First-principles data

NTi (space group Fm-3m, #225), under (001)[100] shear, all other stress components relaxed by DFT-r2SCAN => Cauchy shear stress at 1.4% shear strain 2.58 GPa, Cauchy shear stress at 3.5% shear strain 6.37 GPa, Cauchy shear stress at 7% shear strain 12.5 GPa, Cauchy shear stress at 10.5% shear strain 18.5 GPa, Cauchy shear stress at 14% shear strain 24.3 GPa, Cauchy shear stress at 17.5% shear strain 29.8 GPa
Zn + Sb system (two neutral atoms in free space), for the lowest-energy unrestricted determinant found by scalar-relativistic r2SCAN => ⟨S²⟩ value at R = 0.7 Å 0.75, ⟨S²⟩ value at R = 0.8 Å 0.75, ⟨S²⟩ value at R = 0.9 Å 0.76, ⟨S²⟩ value at R = 1 Å 0.76, ⟨S²⟩ value at R = 1.1 Å 0.76, ⟨S²⟩ value at R = 1.2 Å 0.76
bare Si(100), with buckled dimers (p(2×2)), N atom (in NH2; bonded to 2 H, and to Si of the surface; one of 2 alike) of reacted N2H4 (split into 2 × NH2 (on Si)), coverage 0.85 per nm² by r2SCAN on r2SCAN+rVV10 geometries (remark: other products may be lower) => ground-state q_Bader(N) -1.64 e, final-state Bader charge of N, including the core-hole charge -1.41 e, Bader electron gain ΔN of the adsorbate in response to core ionization (overestimates the transferred charge) 0.24
acac(ads) + CH3CH2OH(ads) → Hacac(ads) + CH3CH2O(ads) on Ni(111), Hacac: acetylacetone (enol), acac: acetylacetonate by optB88-vdW//rev-vdW-DF2 (remark: the same calculation in rev-vdW-DF2 missed its lab check; a lower minimum lies just before the saddle) => barrier height from the separately adsorbed reactants 0.15 eV
P42/nmc tetragonal ZrO2 containing 6.25% germanium on the metal sites, ε_xx = ε_yy = 0% referred to the polar phase's (001) plane, this phase's own lowest-energy orientation, one SQS realization, Zr30Ge2O64 by DFT (LDA) (remark: not checked against measurements) => orientationally averaged ε_∞ 5.46
a free-standing (011) film of 8 cation layers cut from non-polar orthorhombic (Pbcn) ZrO2, indexed on a 5.0 × 5.6 × 5.2 Å cell, bare by r2SCAN+rVV10 (remark: not checked against measurements; the Pbcn crystal isn't quite a minimum; the film left that phase as it relaxed, and what it became depends on the search; the k-mesh can miss a band edge) => energy from the valence band maximum to the vacuum level (average of both surfaces) 6.75 eV, electron affinity averaged over both surfaces 2.23 eV, computed band gap E_g (counting any surface states) 4.5 eV
gaseous SnMe2Br2, name: dibromodimethyltin by PBE0-D3(BJ)//ωB97X-D3(BJ) (remark: not checked against measurements) => vertical ionization energy 9.61 eV, AIE 9.24 eV, AEA 1.33 eV, anion vertical electron detachment energy (VEDE) 2.76 eV
cleavage of the B–O bond in the borosilicate glass model cluster B(OH)2–OSi(OH)3 by aqueous F⁻, 3 additional explicit H₂O, etchant at 1 mol L⁻¹, associative reaction path by B3LYP-D4/C-PCM (remark: this method missed its lab check) => Gibbs free energy rise ΔG (25 °C, between the two barrier-defining points of ωB97M-V) 62.5 kJ/mol
α-quartz SiO2(0001) with 9.7 geminal silanols per nm², etch step (*O)2Si(OH)2 + HF(g) + H2O(g) → (*O)SiF(OH)2 + *OH + H2O(g) (HF breaking the Si-O back bond, with H2O as the proton's relay), 1.44 nm² cell by ωB97M-V//r2SCAN+rVV10 with a CCSD(T) cluster correction (remark: not checked against measurements) => combined adsorption energy of the two reactant molecules before reaction (negative = exothermic) -0.89 eV, energy of reaction between the separated reactants and the separated products 0.54 eV, ΔE_rxn (separated reactants → adsorbed products, before desorption) -0.02 eV
gaseous ethanethiol (EtSH), C atom (bonded to 3 H and C), free gas-phase molecule by r2SCAN+rVV10 => bond length d(C-H) 1.09 Å, internuclear distance of the carbon-carbon bond 1.52 Å
Si3N4 (amorphous, surface NH2: 4.3 nm⁻², surface NH: 4.3 nm⁻²), etch step (*N)2SiF2 + HF(g) → (*N)SiF3 + *NH (HF breaking the Si-N back bond; once the site has reacted with 1 HF; the site also has a dative bond to *NH), at the Si that starts bonded to F at 1.64, F at 1.68, N at 1.86, N at 1.96 and N at 1.97 Å, whose 1.86 Å bond breaks, 1.16 nm² cell by HSE06-D3(BJ)//r2SCAN+rVV10 (remark: its edge-sharing tetrahedra may be unusually reactive; one patch of a glass that a learned potential made; one site of one small amorphous model; the surface is metastable, as it has a lower form) => computed E_g (thin slab with surface states, after the step, any gaseous product desorbed) 4.91 eV, slab HOMO energy vs. vacuum after reaction, with any gas-phase product removed -5.86 eV, lowest unoccupied eigenvalue of the reacted slab, referenced to the vacuum level, with no gas-phase products present -0.95 eV
InGaZnO4 (space group P2/m), Zn on Ga's site, Ga and Zn ordered in rows, charge +1, spin 1, about Cs symmetry, nucleus: In with 6 O at 2.16 to 2.23 Å, 4.68 Å from the atom with the most spin by DFT-HSE06 => e²Qq/h of ¹¹⁵In 195 MHz, asymmetry parameter of the electric-field-gradient (EFG) tensor 0.45, spin density integrated over the atom's Voronoi cell -0.001 electrons, s contribution to the site's PAW-sphere spin magnetisation -0.001 electrons, d-projected spin magnetization within the atom's PAW sphere 0.001 electrons
pseudomorphic Pt on bare TiN(111), ending in Ti by DFT-PBEsol (remark: the same calculation in r2SCAN+rVV10 missed its lab check on wetting; the slab's magnetism may be an artefact) => per-atom energy of deposited monolayer 1 relative to the unstrained bulk metal (negative if the film wets the substrate) -1.27 eV, film growth energy per atom for monolayer 2, referenced to the relaxed bulk metal 0.54 eV, film growth energy per atom for monolayer 3, referenced to the relaxed bulk metal 0.30 eV, surface energy change Δγ at 1 ML, with the film metal referenced to its bulk -2.63 J m-2
an isolated pair of neutral Co and Sr atoms, lowest electronic state found, relative to the separate atoms by scalar-relativistic CCSD(T) (remark: not checked against measurements; less sure, as one determinant describes the pair poorly) => E_int at R = 1.6 Å 5.308 eV, E_int at R = 1.8 Å 2.412 eV, E_int at R = 2 Å 1.258 eV
bare Si(001)-(2×1) surface, biaxial strain +1.5%, reaction Al (second layer) + Si (top layer) → Al (top layer) + Si (second layer) (direct exchange between the top two layers; the two bonded atoms swap places directly, with no adatom or vacancy to help), A = 2.44 nm² per surface cell by transition-state theory on r2SCAN+rVV10 (remark: not checked against measurements; a bare dimer is flat rather than buckled in some state; on this stretched face a flat dimer may be lower) => base-10 logarithm of the barrier-crossing rate constant in s⁻¹ at 400 °C 1.2, base-10 logarithm of the barrier-crossing rate constant in s⁻¹ at 600 °C 4.1, base-10 logarithm of the barrier-crossing rate constant in s⁻¹ at 800 °C 5.9, base-10 logarithm of the barrier-crossing rate constant in s⁻¹ at 1000 °C 7.1
Ta2N (space group P-31m), Al migration by the vacancy mechanism, on Ta's site, paired with a vacancy of Ta by RPBE on r2SCAN geometries (remark: not checked against measurements; activation energies built on it missed their lab check) => E_m in the (001) plane 3.28 eV, upper bound on the barrier to 3D long-range migration, E_m 3.70 eV, E_saddle,max (solute hops) − E_min (solute–vacancy pair) 0.77 eV